AsRhTi [Pnma, No. 62]; DFT-r2SCAN; calculated electronic band gap: 0.00 eV
HNNbTi [P3m1, No. 156]; DFT-r2SCAN; calculated electronic band gap: 0.00 eV
B2Co2Er [I4/mmm, No. 139]; DFT-r2SCAN (remark: 4f levels left out); calculated electronic band gap: 0.00 eV
PbHfO4 [P21212]; DFT-HSE06; calculated electronic band gap: 2.74 eV